When the elementary step *HCOOH → *CHOH + *O on Ru(0001) in the presence of 1.9 adsorbed MeCp per nm² (surface cell area 1.59 nm²) is calculated with RPBE//rev-vdW-DF2 (remark: any barrier to entering the layer is left out), the energy of the transition state relative to the gas-phase reactant is 0.92 eV.
When the decomposition of *CH₃OH to *CH₃ and *OH on CH₂CHCH₂-modified Mo(110) (CH₂CHCH₂ coverage 2.7 nm⁻²) (surface cell area 1.12 nm²) is calculated with optB88-vdW//rev-vdW-DF2 (remark: the same calculation in rev-vdW-DF2 missed its lab check on clean surfaces' barriers; any barrier to entering the layer is left out; only an estimate, as no saddle converged), the energy of the transition state relative to the gas-phase reactant is 0.12 eV.